{"formula": "Co6PdGe4", "sg": "P3m1, #156", "xc": "HSE06", "remark": "doubtful", "cell volume per atom [Å^3/atom]": 13}
{"formula": "C4Se6", "sg": "P21/c, #14", "case": "at 2 GPa", "xc": "HSE06+D3(BJ)", "calculated Eg (direct) [eV]": 1.706}
{"formula": "K2PdH6", "sg": "Fm-3m, #225", "xc": "PET-MAD-S 1.6 (machine-learned potential)", "remark": "without LO-TO splitting", "highest phonon wavenumber at q = 0 (without LO–TO splitting) [cm⁻¹]": 2019}
{"formula": "C17H22B10", "sg": "P-1", "case": "at 2 GPa", "xc": "HSE06+D3(BJ)", "calculated band gap [eV]": 2.5}